DFT results

## BaCaHgP₂ (Cmc2₁)
HSE results
calculated minimum direct band gap: 1.175 eV
reciprocal of the direction-averaged inverse hole effective mass: 0.276 m₀

## BiAs2SbSe2Te4 (Pm)
r2SCAN+rVV10 results
calculated minimum direct band gap: 0.419 eV